1. alpha-Al2O3 [R-3c], Ca on Al's site next to Hf on Al's site, charge +1, spin 1/2, about C1 symmetry, nucleus: Al with 6 O at 1.84 to 1.97 Å, 1.87 Å from the atom with the most spin: PBEsol on HSE06 geometries ²⁷Al nuclear quadrupole coupling constant (NQCC) 1.41 MHz, net spin within the atom's Voronoi cell -0.003 electrons
2. wurtzite AlN [P63mc], Ga-vacancy pair (Ga_Al–v_N), charge +2, spin 1/2, about Cs symmetry, nucleus: Al with 4 N at 1.87 to 1.91 Å, 3.02 Å from the atom with the most spin, mean of 2 alike: HSE06 (remark: the sign means little, as η is near 1) ²⁷Al nuclear quadrupole coupling constant (NQCC) 2.65 MHz, asymmetry parameter of the electric-field-gradient (EFG) tensor 0.96